Simulation summary

## TiN(111) terminated by a full O overlayer where the next N plane would sit, with one H per three O, reaction O-H* + Hf(MeCp)2Me(OMe) → O-Hf(MeCp)2Me* + MeOH (Hf(MeCp)2Me(OMe) = methoxo(methyl)bis(methylcyclopentadienyl)hafnium), cell footprint 1.62 nm², gas pressure set to 10 Pa
transition-state theory on optB88-vdW//r2SCAN+rVV10 results
remark: r2SCAN+rVV10 missed its lab check on sticking probabilities; the saddle may be that of another motion; with estimated vibrations
log10 of the site-normalized net reaction rate in s⁻¹ at 150 °C, with competing channels neglected: -9.7
log10 of the site-normalized net reaction rate in s⁻¹ at 250 °C, with competing channels neglected: -8.4
log10 of the site-normalized net reaction rate in s⁻¹ at 350 °C, with competing channels neglected: -7.6
log10 of the site-normalized net reaction rate in s⁻¹ at 450 °C, with competing channels neglected: -7.0

## clean (110) surface of tungsten, MoCl5 adsorbed on a full inhibitor layer of octylphosphonic acid (bound by OctPO3H2 → PC8H18O3* + ½ H2; 5.4 per nm²), less one molecule per cell,, lateral cell area: 1.48 nm²
r2SCAN+rVV10 results
remark: the adsorbed precursor is ionized, so this holds only at about one per cell; the reference layer relaxed to a lower form
closest Cl···H contact, Cl of the molecule to H of an inhibitor: 2.78 angstrom
adsorbate net charge from Bader analysis: -0.54 e